Simulation summary

cubic Ir2ZnSi (Fm-3m) by r2SCAN → shortest Ir–Si distance 2.57 Å, shortest Ir–Zn distance 2.57 Å
C16H16 (P-4n2) by r²SCAN+rVV10 → shortest C–H distance 1.09 Å, first-neighbor distance r(C–C) 1.39 Å
rhombohedral Ca4MgZnGa2 (R-3m) by r2SCAN → shortest Ca–Zn distance 3.07 Å, shortest Ca–Ga distance 3.13 Å, shortest Ca–Mg distance 3.26 Å
tetragonal Hf4MnRh3 (P4/mmm) by r2SCAN → shortest Hf–Mn distance 2.75 Å, shortest Hf–Rh distance 2.77 Å
tetragonal Ta2NbRh3 (P4/mmm) by r2SCAN → shortest Ta–Rh distance 2.76 Å, shortest Nb–Rh distance 2.80 Å
tetragonal BaSr4In5 (P4/mmm) by r2SCAN → shortest Sr–In distance 3.50 Å, shortest Ba–In distance 3.70 Å
orthorhombic Sr2GaN (Pnma) by r²SCAN+rVV10 → shortest Ga–N distance 1.93 Å, shortest Sr–N distance 2.57 Å
hexagonal MgIrZn4 (P6/mmm) by r2SCAN → first-neighbor distance r(Zn–Zn) 2.46 Å, shortest Mg–Ir distance 2.75 Å
orthorhombic CuClF (Pmmn) by r²SCAN+rVV10 → shortest Cu–F distance 2.03 Å, shortest Cu–Cl distance 2.21 Å
monoclinic Ag3UI2Br6 (C2/m) by r²SCAN+U → shortest U–Br distance 2.70 Å, shortest Ag–I distance 2.78 Å
tetragonal FeNi5Cu2 (I4/mmm) by r2SCAN → shortest Fe–Ni distance 2.45 Å, first-neighbor distance r(Ni–Ni) 2.45 Å, shortest Ni–Cu distance 2.50 Å
cubic MgNiPdZn (F-43m) by r2SCAN → shortest Mg–Ni distance 2.61 Å, shortest Mg–Pd distance 2.61 Å, shortest Ni–Zn distance 2.61 Å